DFT results

## LaAsS (Pnma, #62), holes
r²SCAN + spin-orbit coupling results
remark: The undoped crystal's own electrons and holes change the coefficient by 10 μV/K or more up to 10¹⁸ per cm³ at 300 K, up to 10¹⁹ at 600 K and up to 10²⁰ at 900 K, and the second set's often at heavier doping and lower temperature too. Those values, of which some even have their sign reversed, hang on the gap, and on giving electrons and holes the same relaxation time. r2SCAN usually makes a gap too narrow. HSE06 gives these bands a gap of 0.11 eV
maximum S²σ/τ at 600 K for abs(S) ≥ 100 μV/K: 11 ×10¹⁰ W/(m K² s)

## Pd<sub>3</sub>Ga<sub>7</sub> intermetallic (Im-3m, #229), holes
r²SCAN + spin-orbit coupling results
remark: The undoped crystal's own electrons and holes change the coefficient by 10 μV/K or more up to 10²¹ per cm³ at 300 K, up to 10²¹ at 600 K and up to 10²¹ at 900 K, and the second set's often at heavier doping and lower temperature too. Those values hang on the overlap, and on giving electrons and holes the same relaxation time. HSE06 gives these bands no gap
maximum PF/τ at 300 K: 0.25 ×10¹⁰ W/(m K² s)
maximum PF/τ at 600 K: 0.50 ×10¹⁰ W/(m K² s)
maximum PF/τ at 900 K: 1.3 ×10¹⁰ W/(m K² s)